Calculated properties

r2SCAN predicts that GaAl6P7 [R3m] has a formation energy of -0.72 eV per atom.
PBEsol predicts that PbTa2O6 [P4/mmm] has a calculated energy gap of 2.19 eV.
r2SCAN gives Al1 Ga1 Ru1 Zn1 [F-43m, no. 216] a theoretical density of 7.873 g/cm³, an average nearest-neighbor distance ⟨dNN⟩ of 2.622 Å, a lattice parameter along the a axis of 6.055 Å and an average Zn-site bond length (8 nearest neighbors) of 2.622 Å.
TPSS gives As3 Bi2 Ga1 In4 [R3m, no. 160] (on the lattice of GaIn4As3Sb2) a calculated energy gap of 0.00 eV.
r2SCAN predicts that In1 Mg2 Na1 S4 [I-42m, no. 121] has a formation energy of -1.36 eV per atom.
r2SCAN gives Al4 Si1 Sr2 Zn3 [P-4m2, no. 115] a mean atomic volume of 20.4 Å^3/atom.
BEEF-vdW gives Cu8 Ir1 [I4/mmm, no. 139] a mean atomic volume of 12.6 Å^3/atom.
PBEsol gives La1 Lu3 O6 [Pmn2_1, no. 31] a mean atomic volume of 12.7 Å^3/atom.
SevenNet-0 (machine-learned potential) predicts that Nb2AlN [R-3m] (remark: doubtful: it relaxed to a cell whose proportions differ from the given one's by over 8%) has an elastic stiffness coefficient c44 of 46.79 GPa, an isotropic Poisson ratio (VRH) of 0.397, a polycrystalline longitudinal sound velocity of 6.194 km/s, a polycrystalline transverse sound velocity of 2.560 km/s and an elastic Debye temperature θD of 353.8 K.
HSE12 gives beta-molybdenum digermanide [I4/mmm, no. 139] a lowest zone-center optical phonon frequency (negative if imaginary) of 191.3 1/cm.
HSE06 gives Au2 S1 Se2 Sn1 [Cmc2_1, no. 36] a calculated minimum direct energy gap of 1.926 eV.
HSE06 gives C1 N3 V1 W3 [P3m1, no. 156] a calculated energy gap of 0.00 eV.
PET-OMat-S (machine-learned potential) gives Hg7 S4 Te3 [R3m, no. 160] a bulk modulus B of 40 GPa.
r2SCAN gives Al2 As4 In5 P3 [R3m, no. 160] (+4.5% shear strain between [1-100] and [0001]) (remark: without LO-TO splitting) a highest phonon wavenumber at q = 0 (without LO–TO splitting) of 434 1/cm.
PBEsol gives ordered Ge0.25Si0.75 [I-42d, no. 122] a mean atomic volume of 20.6 Å^3/atom.
MACE-MPA-0+D3(BJ) (machine-learned potential) predicts that Hf2Sn3S10 [P-3m1] has a bulk modulus B of 43 GPa.
PBEsol predicts that As1 Ga2 In2 Sb3 [Pmm2, no. 25] has a bulk modulus B of 50 GPa.
HSE06 predicts that Mg2 Pd3 Sc1 [P4/mmm, no. 123] (+3% uniaxial strain along [110], other dimensions held) has a density of states within about 0.2 eV of the Fermi energy of 0.272 states/eV per atom, a ΔE vs. the undeformed cell of 8.594 meV atom⁻¹ and a uniaxial stress σ (positive in tension) of 5.274 GPa.
PBEsol gives Mg1 Sc1 Zr1 [I4mm, no. 107] an elastic stiffness coefficient c13 of 47.99 GPa, an elastic stiffness coefficient c33 of 78.73 GPa, an elastic stiffness coefficient c44 of 50.40 GPa, an isotropically averaged Drude plasma energy of 3.070 eV, an in-plane Drude plasma frequency of 3.147 eV and an ωp ∥ c of 2.911 eV.
PET-OMAD-S (machine-learned potential) gives TiRh2 [Cmmm] (+1% biaxial strain in the (001) plane) (remark: without LO-TO splitting) a highest phonon wavenumber at q = 0 (without LO–TO splitting) of 272 1/cm.
HSE06 predicts that In2Al2P3Sb [R3m] (+2% biaxial strain in the (11-20) plane) has a lowest zone-center optical phonon frequency (negative if imaginary) of 47.55 1/cm.
r2SCAN predicts that Cd1 Cl3 Li1 [Pm-3m, no. 221] has a hole conductivity effective mass (directional harmonic mean) of 0.576 m₀.
optB88-vdW predicts that Cd1 Pb2 Sn1 Te4 [P4mm, no. 99] (-0.8% biaxial strain in the (110) plane) has a calculated energy gap of 0.00 eV.
r2SCAN+D3(BJ) predicts that Ba1 Lu2 Se6 Sr1 [Cm, no. 8] has a hole conductivity effective mass (directional harmonic mean) of 0.759 m₀.